When gaseous SFCl (name: chlorofluorosulfur) is calculated with G0W0@ωB97X-D3(BJ)//ωB97X-D3(BJ) (remark: not checked against measurements), the binding energy of occupied level 8 (counted from the highest, with levels of like energy grouped) is 22.7 eV, the binding energy of occupied level 9 (counted from the highest, with levels of like energy grouped) is 27.5 eV and the binding energy of occupied level 10 (counted from the highest, with levels of like energy grouped) is 38.3 eV.
When the reaction O-Mn(C5H5)* + H2O + H2O → O-Mn(OH)* + CpH + H2O (co-reactant's ligand exchange; following O-H* + MnCp2 → O-Mn(C5H5)* + CpH; the grafted Mn is bonded to one O and one OH of the surface) on hydroxylated α-cristobalite SiO2(101) with 4.9 single silanols per nm² (1.63 nm² supercell) is calculated with RPBE//r2SCAN+rVV10 (remark: not checked against measurements; the reference surface isn't in its lowest form; the reference surface relaxed to a lower form), the co-adsorption energy of both molecules before reaction (negative if bound) is -0.77 eV.
When Si at an interstitial site in α-Ga2O3 in R-3c (charge state +4, free-carrier scattering neglected, directionally averaged) is calculated with r2SCAN + T-matrix and Boltzmann transport (remark: this method missed its lab check on dopants that give free carriers; the defect's scattering is probably a little low), the lattice thermal conductivity at 300 K (1e17 defects/cm³) is 16.3 W/(m K), the lattice thermal conductivity at 300 K (1e18 defects/cm³) is 16.3 W/(m K), the lattice thermal conductivity at 300 K (1e19 defects/cm³) is 15.5 W/(m K), the lattice thermal conductivity at 300 K (1e20 defects/cm³) is 11.8 W/(m K) and the lattice thermal conductivity at 300 K (1e21 defects/cm³) is 5.95 W/(m K).
We ran HISS on a pair made of a Li atom occupying a Ga lattice site and a Zn atom occupying a Ga lattice site in GaN (total magnetization (μB): 2 for q = -1, 1 for q = -2) (remark: the pair isn't bound at some charges) and found that its mass-weighted displacement ΔQ between the charge states (-1/-2) is 1.94 amu^½ Å and its largest displacement of an atom between the charge states (-1/-2) is 0.21 Å.
When F on O's site next to Hf on Zr's site in monoclinic ZrO2 in P21/c (charge 0, spin 1/2, on the O site with 3 Zr at a mean 2.09 Å, about C1 symmetry, nucleus: Zr with 7 O at 2.07 to 2.26 Å, 3.39 Å from the atom with the most spin) is calculated with DD-PBE0 on HSE06 geometries (remark: not checked against measurements), the quadrupole coupling eQVzz/h of ⁹¹Zr is -27.1 MHz.
When S on C's site next to Ti on Si's site in 4H-SiC in P63mc (4H polytype, charge 0, spin 1, on the quasi-cubic site of C and the quasi-cubic site of Si, about C3v symmetry, nucleus: Si with 4 C at 1.81 to 1.91 Å, 3.17 Å from the atom with the most spin, mean of 6 alike) is calculated with PBEsol on HSE06 geometries (remark: the isotropic part lacks core polarization), the isotropic ²⁹Si hyperfine coupling a is -6.36 MHz and the axial ²⁹Si hyperfine coupling b (A∥ = a + 2b) is -0.38 MHz.
We ran PBE0-D3(BJ)//ωB97X-D3(BJ) on the electron-induced ionization and fragmentation of an isolated Co(SiH3)(CO)4 molecule into a rearranged Co(SiH3)(CO)3⁺ ion and a neutral CO fragment (2 outgoing electrons) (remark: not checked against measurements; the double hybrid and the other functionals disagree) and found that its thermochemical threshold energy at 0 K is 8.95 eV.
We ran HSE06-D3(BJ)//r2SCAN+rVV10 on the reaction Ga(CH3)3(g) + H* → Ga(CH3)2* + CH4(g) (exchange with a surface group; the two bonds swap partners) at a surface Ge atom on H-covered Ge(001)-2×1 (2.56 nm² cell) (remark: not checked against measurements) and found that its activation barrier (from the adsorbed state) is 0.90 eV, its transition-state energy (relative to the separated reactants) is 0.32 eV, its reverse barrier (from the adsorbed products) is 1.80 eV and its overall barrier (largest rise from any state to a later one, desorption included) is 0.90 eV.